compound	symmetry	theory	result
Ca$_{5}$Sb$_{4}$	Cmce, #64	r²SCAN+rVV10	nearest neighbours (Sb–Sb) 2.87 Å; nearest neighbours (Ca–Sb) 3.15 Å
Zn$_{8}$Au$_{5}$Pd	I$\bar{4}$, #82	r2SCAN	mean Bader basin volume (Pd) 19.0 Å³; mean Bader basin volume (Au) 21.8 Å³; mean Bader basin volume (Zn) 12.3 Å³
Ni$_{2}$MgSi	Pnma, #62	r2SCAN	resistivity times mean free path along worst axis 27.2 ×10⁻¹⁶ Ω m²
YBiTe	I4/mmm	r²SCAN+rVV10	field gradient Vzz (Te) -6.79 ×10²¹ V/m²; field gradient's asymmetry (Te) 0.00
Ti$_{5}$CsTe$_{8}$	C2/m, #12	r²SCAN+rVV10	formation energy -0.95 eV/atom
Mo$_{2}$Nb$_{3}$Ta$_{2}$	C2/m, #12	r2SCAN	bulk modulus 207 GPa
Pd$_{3}$Sb$_{2}$Se$_{2}$	C2/m, #12	r2SCAN	states at the Fermi level per eV per atom of its element (Pd 4d) 0.18; states at the Fermi level per eV per atom of its element (Sb 5s) 0.035; states at the Fermi level per eV per atom of its element (Sb 5p) 0.36; states at the Fermi level per eV per atom of its element (Se 4p) 0.25
NpCuTlTe$_{3}$	Cmcm, #63	r²SCAN+rVV10	nearest neighbours (Cu–Te) 2.61 Å; nearest neighbours (Np–Te) 3.02 Å; nearest neighbours (Tl–Te) 3.45 Å